{"formula": "orthorhombic La2YLuO4Te2", "sg": "Amm2", "xc": "SevenNet-l3i5 (machine-learned potential)", "transverse speed of sound in a polycrystal [km/s]": 1.547, "elastic Debye temperature [K]": 189.1}